{"compound": "Pt2Se3Te", "space_group": "C2/m", "system": "nanosheet, 2-layer", "method": "r2SCAN+rVV10", "ionization energy [eV]": 4.9}
{"compound": "MgZnSe2(010) surface", "space_group": "Pmc21", "system": "film thickness 14.2 Å", "method": "HSEsol", "ionization energy [eV]": 6.5}
{"compound": "In3Al2Sb5(100) surface", "space_group": "Imm2", "system": "film thickness 6.8 Å", "method": "HSEsol", "ionization energy [eV]": 5.1}
{"compound": "In4GaP4As(100) surface", "space_group": "Imm2", "system": "film thickness 8.2 Å", "method": "r2SCAN+D3(BJ)", "ionization energy [eV]": 5.3}
{"compound": "BaIn2Te4(100) surface", "space_group": "I422", "system": "film thickness 16.9 Å", "method": "HISS", "ionization energy [eV]": 6.2}
{"compound": "BeCdSe2(100) surface", "space_group": "Pmn21", "system": "film thickness 9.7 Å", "method": "WC", "ionization energy [eV]": 5.9}
{"compound": "Cu2SiO3(110) surface", "space_group": "Cmc21", "system": "film thickness 4.7 Å", "method": "DFT (PBEsol)", "ionization energy [eV]": 5.9}
{"compound": "Mg2SeTe(110) surface", "space_group": "P4/mmm", "system": "film thickness 17.1 Å", "method": "mBEEF", "ionization energy [eV]": 5.5}